First-principles data

| Crystal | Space group | Case | Theory | Remark | Result |
|---|---|---|---|---|---|
| Co4ZnMgS8 | F-43m, #216 | (111)-plane biaxial strain: -3%, cell clamped out of plane | HSE06 | - | computed band-gap energy 1.55 eV |
| Y2Pt2O5 | P42/m | - | r2SCAN | without LO-TO splitting | highest Γ-point phonon frequency 645 cm⁻¹ |
| GaLa2Te | Cmcm, #63 | - | N12 | - | average DOS within approximately ±0.2 eV of the Fermi level 0.888 states/eV per atom |
| BiCo2SbO6 | R-3, #148 | - | PET-OMat-S (machine-learned potential) | - | volume 13.6 Å3/atom |